A film with its surfaces parallel to the (11-20) planes of Bi1 In2 Sb1 (approximately 7 Å thick, {110} in cubic notation, with arsenic replacing the outermost bismuth) was studied in PBE, where its EA equals 4.3 eV. Within PBEsol, a 2D sheet of Mo1 Te4 W1 (space group C2/m) (2-layer) is found to have an EA of 3.8 eV. The (100) surface of Mg3ZnO4 (space group I4/mmm) (8.5 Å film) was studied in PBE, where its EA equals 2.5 eV. Within HSE06@PBE, a (11-20)-oriented Cd1 Mg1 S2 surface (space group P3m1) (8.1-Å-thick slab) is found to have an EA of 3.5 eV. a (110)-oriented monoclinic In2Ge2O7 surface (16.0-Å-thick slab) was studied in PBEsol+D3, where its EA equals 5.9 eV. Within optB88-vdW, a (100)-oriented orthorhombic ZnGeN2 surface (space group Pna21) (5.5-Å-thick slab) is found to have an EA of 4.4 eV. Within HSE06@PBE, the (11-20) surface of CuPt-ordered GaAlAs2 (space group R3m) (10.1 Å film) is found to have an EA of 4.1 eV. a (11-20)-oriented Ag1 Br1 Ga1 N1 surface (space group R3m) (10.0-Å-thick slab) was studied in PBE, where its EA equals 5.5 eV.